| Crystal | Case | Method | Remark | Result |
|---|---|---|---|---|
| a-Al₂O₃ (7.2 OH/nm²) | band of the bend of OH bonded to two Al (the 4th highest in wavenumber of 6 such; one mode per cell), computational cell 1.1 nm² in area | r²SCAN+rVV10 | such values missed their lab check in r2SCAN+rVV10; one small patch, and a learned potential made the glass | band position (harmonic approximation) 924 cm-1; harmonic freq. (deuterated, H → D) 662 cm-1 |
| SiMe3(OEt) adsorbed on amorphous SiO2 with 4.1 OH per nm² | molecular adsorption, coverage 0.69 nm⁻² | r²SCAN+rVV10 | one small patch, and a learned potential made the glass; the surface is metastable, as it has a lower form | E_def(surface) 0.10 eV; adsorbate distortion energy 0.09 eV; E_int between the deformed adsorbate and surface -1.20 eV; E_ads,nl (nonlocal dispersion part of the adsorption energy) -0.46 eV |